| compound | case | functional | remark | result |
|---|---|---|---|---|
| pristine MgO(100) | ordered monolayer of the alcohol C10H5F17O (R-OH → RO* + H*, R = 1H,1H,2H,2H-perfluorodecyl, H* on a surface anion) | r²SCAN+rVV10 on rev-vdW-DF2 geometries | this kind of calculation missed its lab check; at one density or more, protons moved, so the layer isn't quite the equation's product | grafting density giving the lowest per-molecule energy (of 2.84, 3.25 and 3.79) 3.25 molecules/nm² |
| bare wurtzite ZnO(10-10) | ordered monolayer of the thiol C12H10S (R-SH → RS* + H*, R = biphenyl-4-yl, H* on a surface anion) | BEEF-vdW on rev-vdW-DF2 geometries | this kind of calculation missed its lab check | grafting density giving the lowest per-molecule energy (of 2.39, 2.98 and 3.98) 2.98 molecules/nm² |
| pristine AlN(10-10) | ordered monolayer of the carboxylic acid C13H23F3O2 (R-COOH → RCOO* + H*, R = 12,12,12-trifluorododecyl, H* on a surface anion) | BEEF-vdW on rev-vdW-DF2 geometries | this kind of calculation missed its lab check | grafting density giving the lowest per-molecule energy (of 2.59, 3.24 and 4.32) 3.24 molecules/nm² |
| Ir(111) (clean surface) | ordered monolayer of the phosphonic acid C11H25O3P (R-PO(OH)2 → RPO3H* + ½ H2, R = undecyl) | optB88-vdW on rev-vdW-DF2 geometries | this kind of calculation missed its lab check | grafting density giving the lowest per-molecule energy (of 3.93, 4.49 and 5.24) 4.49 molecules/nm² |